First-principles data

HSE06+D3 run on HfTeHI (R3m), +2.25% shear deformation between [1-100] and [0001] finished: mean distance to the nearest neighbour = 2.518 Å, shortest distance from Hf to its first shell of neighbours = 2.145 Å, longest distance from Hf to its first shell of neighbours = 2.147 Å
PBEsol run on Rb2SBr4 (I4/mmm) finished: mean electron effective mass = 0.64 m_e
r2SCAN run on CoAl2 (I4/mmm) (remark: doubtful: a missing or small moment may come from starting with too little spin, or none) finished: density = 4.986 g/cm³, mean distance to the nearest neighbour = 2.480 Å, lattice constant a = 3.009 Å, lattice constant c = 8.308 Å, mean distance from the Co site to its 14 nearest neighbours = 2.688 Å
optB88-vdW run on CsKNaYCl6 (F-43m) finished: volume = 30.1 Å³/atom